ωB97M-V/SMD//B3LYP-D4 predicts that Ga–O bond cleavage by H3PO4 in the gallium silicate cluster model Ga(OH)2(H2O)-OSi(OH)3 in aqueous solution (3 further explicit waters, etchant at 1 mol/L, a path on which the metal first binds the new group) (remark: this method missed its lab check; includes the metal's uptake of water; the metal may hold too few waters; forms with a further bridge, which can be much lower, were left out) has a G_rel of the product complex (25 °C, reference: infinitely separated reactants) of -26.6 kJ/mol. ωB97M-V/SMD//B3LYP-D4 gives the Si-N bond-breaking reaction in wet etching of silicon nitride by aqueous F⁻ (cluster model Si(OH)3-NHSiH3) (6 further explicit waters, etchant at 1 mol/L, associative path) (remark: this method missed its lab check) a G_rel of the product complex (25 °C, reference: infinitely separated reactants) of -12.8 kJ/mol. ωB97M-V/SMD//B3LYP-D4 predicts that the cleavage of the Hf–O bond by HF in water for the Hf(OH)3-OHf(OH)3 cluster model of HfO2 (4 further explicit waters, etchant at 1 mol/L, a path on which the metal first binds the new group) (remark: this method missed its lab check; includes the metal's uptake of water; the metal may hold too few waters; forms with a further bridge, which can be much lower, were left out) has a G_rel of the product complex (25 °C, reference: infinitely separated reactants) of -143.3 kJ/mol. PBE0-D3(BJ)/SMD//B3LYP-D4 gives the aqueous cleavage of the Si-Sb bond of SiH2(OH)-SbH2 (a cluster model of antimony-doped silicon) by water (helped by NH3) (3 further explicit waters, etchant at 1 mol/L, associative path) (remark: this method missed its lab check) a G_rel of the product complex (25 °C, reference: infinitely separated reactants) of -38.6 kJ/mol. ωB97M-V/SMD//B3LYP-D4 predicts that water attack on cluster-modeled InSb (InCl2(H2O)-SbH2) with In-Sb bond rupture in aqueous solution (3 further explicit waters, in pure water, hydrolysis) (remark: this method missed its lab check; includes the metal's uptake of water; the metal may hold too few waters) has a G_rel of the product complex (25 °C, reference: infinitely separated reactants) of 56.8 kJ/mol. PBE0-D3(BJ)/SMD//B3LYP-D4 predicts that Si nitride Si-N scission by H3PO4 (SiF3-N(SiH3)2 cluster, aqueous phase) (6 further explicit waters, etchant at 1 mol/L, associative path) (remark: this method missed its lab check) has a G_rel of the product complex (25 °C, reference: infinitely separated reactants) of -8.0 kJ/mol. ωB97M-V/C-PCM//B3LYP-D4 predicts that Ge-O bond breaking by H2O2(aq), without O-O scission, in GeO2 modeled as a Ge(OGeH3)(OH)2-OGeH3 cluster (3 further explicit waters, etchant at 1 mol/L, associative path) (remark: this method missed its lab check) has a G_rel of the product complex (25 °C, reference: infinitely separated reactants) of 33.6 kJ/mol. PBE0-D3(BJ)/SMD//B3LYP-D4 gives Ge–Ge bond scission in GeH(OH)2-GeH3 (Ge cluster model) by aqueous OH⁻ in the presence of N(CH3)4⁺ (3 further explicit waters, etchant at 1 mol/L, its parts already together, associative path) (remark: this method missed its lab check) a G_rel of the product complex (25 °C, reference: infinitely separated reactants) of 4.8 kJ/mol. ωB97M-V/SMD//B3LYP-D4 predicts that the wet chemical oxidation of the Si-Si bond in silicon (cluster model SiF3-SiH2F) by aqueous HO2⁻ (3 further explicit waters, etchant at 1 mol/L, multistep oxidation) (remark: this method missed its lab check) has a G_rel of the product complex (25 °C, reference: infinitely separated reactants) of -655.1 kJ/mol. r2SCAN-D4/SMD//B3LYP-D4 gives water attack on cluster-modeled SiO2 (SiF3-OSiF3) with Si-O bond rupture in aqueous solution (3 further explicit waters, in pure water, associative path) (remark: this method missed its lab check) a G_rel of the product complex (25 °C, reference: infinitely separated reactants) of -10.8 kJ/mol. r2SCAN-D4/SMD//B3LYP-D4 predicts that the aqueous cleavage of the Si-As bond of SiF3-AsH2 (a cluster model of arsenic-doped silicon) by HF (3 further explicit waters, etchant at 1 mol/L, associative path) (remark: this method missed its lab check; a structure keeps a stray imaginary mode) has a G_rel of the product complex (25 °C, reference: infinitely separated reactants) of -73.0 kJ/mol. LC-ωPBE-D3(BJ)/SMD//B3LYP-D4 predicts that Si-Si scission by NH2O⁻(aq) (Si model cluster: SiH(OH)2-SiH3) (3 further explicit waters, etchant at 1 mol/L, associative path) (remark: this method missed its lab check) has a G_rel of the product complex (25 °C, reference: infinitely separated reactants) of -110.4 kJ/mol.